r²SCAN-D4//ωB97X-D3(BJ) predicts that the gas-phase dissociation ZrCpF3 → ZrCpF2 + F (remark: not checked against measurements) has a bond cleavage energy at 0 K of 6.45 eV. r2SCAN meta-GGA predicts that a Ga atom (bonded to 4 O; 3.17 Å from the defect) at an O vacancy holding one H (charge +1; as H on metal; the missing O was bonded to 3 In; nearest metals In at 2.1 Å, In at 2.1 Å, In at 2.1 Å, Ga at 3.5 Å and In at 3.8 Å) in amorphous In-Ga-Zn oxide (In:Ga:Zn = 3:1:1) (remark: such values missed their lab check; a learned potential made the glass) has a ⁷¹Ga quadrupolar coupling constant C_Q of -18.3 MHz and an electric field gradient asymmetry parameter of 0.34. HSE06 on r²SCAN geometries predicts that an O atom (neighbours Zn at 1.96 Å (which has 3 O), Zn at 2.03 Å (4 O), Zn at 2.05 Å (4 O), Zn at 2.22 Å (4 O); 4.25 Å from the defect) at an O vacancy holding one H (charge 0; as H on metal; the missing O was bonded to 1 Ga and 3 Zn; nearest metals Ga at 1.9 Å, Zn at 2.4 Å, Zn at 2.6 Å, Ga at 2.8 Å and Zn at 2.9 Å) in amorphous ternary oxide containing gallium and zinc in a mole ratio of 1 to 1 (remark: a learned potential made the glass; this form is never the stable one in HSE06) has a l = 0 component of the spin population in the atom's PAW augmentation sphere of 0.005 electrons and a p-electron spin moment of the atom within its PAW sphere of 0.086 electrons. r²SCAN+rVV10//rev-vdW-DF2 predicts that PF₃ on Ni/Si-terminated NiSi(111) with 13.0 preadsorbed Si atoms per nm² (slab area 1.54 × 10⁻¹⁴ cm² per cell) (remark: the same calculation in rev-vdW-DF2 missed its lab check on clean surfaces; the search may have missed a lower arrangement of the layer; the clean surface's cell may differ in width) has a ΔE_ads relative to the clean surface (positive = weaker adsorption) of 0.71 eV.